First-principles data

NbSiC2 (space group P63mc, no. 186)
functional: PBEsol
density of states N(E) averaged over approximately E_F ± 0.4 eV: 0.396 states/eV per atom

TiWAl6 (space group C2/m)
functional: PBEsol
density of states N(E) averaged over approximately E_F ± 0.4 eV: 0.300 states/eV per atom

Y2Ti2GeSi (space group P4mm), Sn substituting for Ge, 1 in 4
functional: LAK
density of states N(E) averaged over approximately E_F ± 0.4 eV: 0.895 states/eV per atom

fully lithiated graphite (LiC6)
functional: r2SCAN
density of states N(E) averaged over approximately E_F ± 0.4 eV: 0.156 states/eV per atom

VSe2 (space group P-3m1, no. 164), +1.5% biaxial strain in the (0001) plane
functional: r2SCAN
density of states N(E) averaged over approximately E_F ± 0.4 eV: 0.506 states/eV per atom
highest spin magnetic moment among all atomic sites: 1.179 μB

PtSn4 (space group C2/c)
functional: PBEsol
density of states N(E) averaged over approximately E_F ± 0.4 eV: 0.357 states/eV per atom

NiRuSi4 (space group P4/mmm, no. 123)
functional: RPBE
remark: doubtful
density of states N(E) averaged over approximately E_F ± 0.4 eV: 0.364 states/eV per atom

WGeSi (space group C2/m, no. 12), Ga on the Si site, substitution level 1/12
functional: PBE
density of states N(E) averaged over approximately E_F ± 0.4 eV: 0.209 states/eV per atom